- CaSn2Bi2 (R-3m), (10-11) surface, 11.6 Å film: GGA-PBEsol vacuum work function 4.3 eV
- LaAg4Al2, (100) slab, about 10 Å thick (on the ordered crystal's own axes), with Cu for the outermost Ag: GGA-PBEsol vacuum work function 4.0 eV